(100) Ag2In3 surface (#12), 4.5 Å film; HISS; E_vac − E_F: 4.23 eV
(010) FeIr3Zn2 surface (#65), 6.3 Å film; DFT-r2SCAN; E_vac − E_F: 5.05 eV
Ta2CSb2 (#166), 2D form, 3 layers; DFT (LDA) (remark: doubtful); E_vac − E_F: 4.66 eV
(110) Rh2Pt3 surface (#139), 7.7 Å film; BEEF-vdW; E_vac − E_F: 5.64 eV
TaW4Mo4, (100) film, about 10 Å thick (on the ordered crystal's own axes), with Cr for the outermost Mo; DFT-r2SCAN; E_vac − E_F: 3.87 eV
(110) ZrTi4Co surface (#123), 8.3 Å film; DFT-r2SCAN (remark: doubtful); E_vac − E_F: 4.04 eV
(110) Sc2Cu2Sn surface (#65), 11.8 Å film; r2SCAN+SOC; E_vac − E_F: 3.37 eV
(100) Sc2Mn2CSi2 surface (#139), 3.8 Å film; DFT-PBEsol; E_vac − E_F: 3.93 eV
(100) MgNiP surface (#129), 9.4 Å film; DFT (LDA); E_vac − E_F: 4.39 eV
SrMgPdGe2 (I-4m2), (100) surface, 8.6 Å film; SCAN+rVV10; E_vac − E_F: 3.56 eV
Y3Pt2Si3 (Cmcm), (110) surface, 7.8 Å film; optPBE-vdW; E_vac − E_F: 3.51 eV
TiMo3 (Cmmm), (010) surface, 4.5 Å film; WC; E_vac − E_F: 4.63 eV